First-principles data

When neutral scandium on the iridium site in CuIr₂Sc₃ (P4/mmm, no. 123) (24-atom cell, from the pure elements) is calculated with PET-OMAD-S (machine-learned potential), the defect formation enthalpy ΔH_f is 2.61 eV. When a (112̄0) slab of PtCo₄Rh₂ (R3m, no. 160) (5.2 Å film) is calculated with GGA-PBEsol, the surface energy is 2.55 J m⁻². We ran HSE on Al₅P₂Sb₃ (I4̄m2, no. 119) (remark: doubtful: it includes the strain energy of another functional's geometry) and found that its ΔE_f is -0.39 eV/atom. We ran HSE06+D3(BJ) on Cl substituting for S in Zr2PS2 (R-3m) (1 in 14) and found that its mean density of states in a window of roughly ±0.4 eV centred on E_F is 0.270 states/eV per atom. We ran MACE-MPA-0+D3(BJ) (machine-learned potential) on Sc₈Se₆TeS₅ (P2/m, no. 10) and found that its VRH shear modulus G is 24.88 GPa, its E_Hill is 62.32 GPa, its maximum zone-centre phonon frequency ω_max of the modelled cell is 333.9 cm^-1, its enthalpy of mixing ΔH_mix from the R3̄m end members Sc₄Se₃Te₃ and Sc₄Se₃S₃ is 17.76 meV atom⁻¹ and its VRH Poisson's ratio is 0.252. We ran HISS on a (100) slab of AlPd₅Mg₂ (Pbam, no. 55) (5.4 Å film) and found that its work function is 3.95 eV. We ran GGA-PBEsol on a (010) slab of MnTlCl₃ (Pnma, no. 62) (7.5 Å film) and found that its electron affinity is 3.77 eV. When a (112̄0) slab of RhFrF₆ (R3̄, no. 148) (12.0 Å film) is calculated with r²SCAN, the electron affinity is 7.49 eV. When Al substituting for Mg in CaMgGa2 (P4/mmm) (1 in 8) is calculated with r²SCAN, the mean density of states in a window of roughly ±0.4 eV centred on E_F is 0.309 states/eV per atom. When phosphorus at the selenium position (site 2 of 9) in a sheet of Sn₄HfSSe₉ (1 in 18) is calculated with r²SCAN (remark: doubtful), the net spin magnetic moment per cell is 0.333 μB and the max. atomic spin moment m_s is 0.136 μB. When AuAg₇La₂Li₆ (Pm, no. 6) is calculated with GGA-PBEsol, the ΔE_f is -0.24 eV/atom. We ran HSE on lead at the tin position (5-fold site) in Sn₄Sr₄O₁₁ (Pm, no. 6) (12.5% Pb) and found that its calculated widest band gap in the vicinity of the Fermi level is 1.635 eV and its calculated energy gap between occupied and unoccupied states is 1.635 eV. When iron at the indium position (6-fold site) in In₃Pt₂ (P3̄m1, no. 164) (1 in 18) is calculated with GGA-PBEsol (remark: doubtful), the substitutional energy is 1.37 eV. We ran HSE on a (101̄0) slab of In₃NiCa₃Ge₂ (P6̄2m, no. 189) (18.9 Å film) and found that its work function is 3.30 eV. When USiSe (I4/mmm) is calculated with LDA, the magnetic moment per atom is 0.49 μB/atom. We ran GGA-PBEsol on a slab model of the (001) surface of Sr₂SbBr (about 10 Å thick ({100} on the underlying cubic axes), with As for the outermost Sb) and found that its average distance from each atom to its closest neighbor is 3.149 Å, its geometric thickness (center to center of the outermost atoms) is 6.677 Å and its nearest-neighbour distance from a substitution site to the rest of the slab is 3.026 Å. We ran LDA on a (100) slab of Nb₂HfSi₂ (P4/mbm, no. 127) (10.2 Å film) and found that its mean density of states in a window of roughly ±0.2 eV centred on E_F is 0.809 states/eV per atom. We ran MS0 on PbIn₉Zr₄Mg₂ (P1, no. 1) (far pair) and found that its mean density of states in a window of roughly ±0.4 eV centred on E_F is 0.463 states/eV per atom. When a neutral Si vacancy in Mg2Si (Fm-3m) (48-atom cell, Si-rich) is calculated with GGA-PBEsol, the defect formation enthalpy ΔH_f is 2.45 eV. When CoFe₄Mn₃ (Pmm2, no. 25) is calculated with MACE-MPA-0 (machine-learned potential), the mean atomic volume is 10.7 Å3/atom. When As substituting for O (1-fold site) in a sheet of ZrW2O8 (1 in 24) is calculated with HSE, the calculated widest band gap in the vicinity of the Fermi level is 1.335 eV, the calculated energy gap between occupied and unoccupied states is 1.335 eV, the net spin magnetic moment per cell is 1 μB and the max. atomic spin moment m_s is 0.397 μB. We ran HSE on magnesium at the antimony position in TlK₂SbCl₆ (R3, no. 146) (1 in 4) and found that its calculated widest band gap in the vicinity of the Fermi level is 3.012 eV and its calculated energy gap between occupied and unoccupied states is 0.000 eV. When the (010) surface of Au3Sb2 (Pbam) (4.2 Å film) is calculated with GGA-PBEsol (remark: doubtful), the mean density of states in a window of roughly ±0.2 eV centred on E_F is 0.318 states/eV per atom. When gold at the magnesium position (4-fold site) in V₂MgO₄ (R3m, no. 160) (1 in 4) is calculated with r²SCAN, the substitutional energy is 6.43 eV. When a neutral vacancy on the francium sublattice in AgFrS (Cmcm, no. 63) (24-atom cell) is calculated with GGA-PBEsol (remark: doubtful: the moment doesn't fit the electron count, so bands are partly filled on this k-mesh), the net spin magnetic moment per cell is 0.764 μB and the max. atomic spin moment m_s is 0.065 μB. We ran GGA-PBEsol on Ta3SiGe5 (C2) and found that its mean atomic volume is 15.6 Å3/atom. When a neutral As-on-Sn antisite in K2PbSnAs2 (P3m1) (24-atom cell) is calculated with DD-r²SCANH (remark: doubtful: the k-mesh, or the interpolation on it, may be too coarse), the net spin magnetic moment per cell is 0.500 μB and the max. atomic spin moment m_s is 0.076 μB. When Cd substituting for Mn in CsMnF4 (P4/n) (1 in 4) is calculated with TM (remark: doubtful: it includes the strain energy of another functional's geometry), the substitutional energy is 1.86 eV. In the lab, PdS (P42/m) shows a band gap of 1.6 eV (approximate, n-type). We ran HSE on indium at the palladium position (site 2 of 3) in vysotskite (PdS) (P4₂/m, no. 84) (1 in 16) and found that its calculated widest band gap in the vicinity of the Fermi level is 0.889 eV and its calculated energy gap between occupied and unoccupied states is 0.000 eV. We ran vdW-DF3-opt2 on Mg3La3Ir2Au (P31m) and found that its mean density of states in a window of roughly ±0.4 eV centred on E_F is 0.646 states/eV per atom. We ran HSE on a (110) slab of Ga₂AgSc₈ (C2/m, no. 12) (4.4 Å film) and found that its calculated electronic band gap is 0.00 eV. We ran r²SCAN on bismuth at the antimony position (site 1 of 3) in Al₂AsSb (Cm, no. 8) (1 in 8) and found that its mean density of states in a window of roughly ±0.4 eV centred on E_F is 0.281 states/eV per atom.